DFT results

According to DD-r2SCANH, SnSi₃S₄Te₄ (P1, No. 1) has a theoretical band gap of 2.4 eV.
According to SOGGA11-X, Li₂BaAsP (I4mm, No. 107) has a theoretical band gap of 2.4 eV.
At the B1WC level, Cd2SiO4 (I-42d) (on the lattice of Zn2SiO4) shows a theoretical band gap of 3.2 eV.
According to r2SCAN, La₂IrRh (Fm3̄m, No. 225) has a theoretical band gap of 0.0 eV.